DFT results

formula, symmetry, case, method, vibrational energy ħω of Br in the fixed host (lowest of three modes) [meV], vibrational energy ħω of Br in the fixed host (middle of three modes) [meV], vibrational energy ħω of Br in the fixed host (highest of three modes) [meV]
CuAl2 (copper dialuminide), I4/mcm, "Br_i diffusion, at the energy maximum along the 3D migration pathway, 4 Al and 4 Cu around Br, host Al pushed off regular sites", DFT (r2SCAN), 12, 15, 24